Calculated properties

We ran HSE06 hybrid DFT on In3Al2Sb3As2 (#8) (2 GPa) and found that its unit-cell edge length a is 14.39 Å, its lattice parameter b is 4.336 Å, its unit-cell edge length c is 10.57 Å, its crystallographic density Dx is 5.282 g/cm^3, its ⟨dNN⟩ is 2.558 Å and its d_min(As–first shell) is 2.437 Å.